In2Al2N3P in Cm, +1.5% uniaxial strain along [001] by DFT (r2SCAN) => lowest optical phonon at the zone centre (negative if imaginary) 91.46 cm⁻¹